Calculated properties

Task: estimate the DFT (r2SCAN) result for trigonal intermetallic NbTa2W3 [No. 164].
Answer: electronic density of states near the Fermi level (within about 0.2 eV) 0.755 states/eV per atom, direction-averaged Drude plasma frequency 7.458 eV, ħω_p,ab 7.508 eV, free-carrier plasma energy in the c direction 7.359 eV, direction-averaged resistivity scaling figure of merit (ρ_0λ) 6.696 10⁻¹⁶ Ω m² and in-plane ρ_0 × λ (⊥ c) 6.539 10⁻¹⁶ Ω m²

Q: What does hybrid DFT (HSE06) give for rhombohedral lead germanide PbGe4 [No. 160] (in the SnGe4 lattice)?
A: The electronic density of states near the Fermi level (within about 0.2 eV) is 0.056 states/eV per atom.

Q: What does SG4 give for In2GaB6 [R-3m]?
A: The electronic density of states near the Fermi level (within about 0.2 eV) is 0.233 states/eV per atom.

Q: What does optB88-vdW give for FePt2Cd [P4/mmm]?
A: The electronic density of states near the Fermi level (within about 0.2 eV) is 0.635 states/eV per atom, the average v_F is 4.670 10⁵ m/s, the spin polarization ratio near the Fermi energy is -52.85 % and the largest single-site spin moment (m_max) is 2.998 μ_B.

Q: What does WC give for tetragonal intermetallic ScZnIn2 [No. 123]?
A: The electronic density of states near the Fermi level (within about 0.2 eV) is 0.332 states/eV per atom, the average v_F is 7.794 10⁵ m/s, the G_H is 50.15 GPa, the Young's modulus (Voigt–Reuss–Hill average) is 124.2 GPa, the c11 is 137.2 GPa and the c12 is 50.30 GPa.

Q: What does DFT-PBEsol give for tetragonal manganese germanide Mn3Ge [No. 139] (ε_biax = -1% in the (100) plane) (remark: not the ground state)?
A: The electronic density of states near the Fermi level (within about 0.2 eV) is 0.751 states/eV per atom, the average v_F is 2.656 10⁵ m/s, the spin polarization ratio near the Fermi energy is -9.12 %, the largest single-site spin moment (m_max) is 1.730 μ_B, the elastic strain energy is 1.954 meV/atom and the half-trace of the in-plane stress tensor (compression negative) is -2.844 GPa.
As measured, unstrained Mn3Ge (D0_22, I4/mmm) has an ordered moment of 1.9 μB (for Mn, 298 K, composition Mn3.4Ge, site II).

Task: estimate the mBEEF result for L12-ordered Au3Cu (ε_biax = -2% in the (110) plane) (remark: doubtful: the k-mesh, or the interpolation on it, may be too coarse).
Answer: electronic density of states near the Fermi level (within about 0.2 eV) 0.268 states/eV per atom and average v_F 8.848 10⁵ m/s

Task: estimate the HISS result for trigonal barium lanthanum palladium antimonide BaLaPd2Sb2 [No. 164].
Answer: electronic density of states near the Fermi level (within about 0.2 eV) 0.241 states/eV per atom